Computed values

Al3Ir (P63/mmc), randomly distributed Ir_Al substitutional defects, concentration 8% on the aluminum sublattice, 6.2 per 100 sites overall
functional: DFT (PBEsol)
remark: the perfect host distorts too; many defects may have changed form on relaxing
density: 8.57 g/cm³
volume change from the perfect crystal with as many sites (uncertain by 0.5 points or more): 0.0 %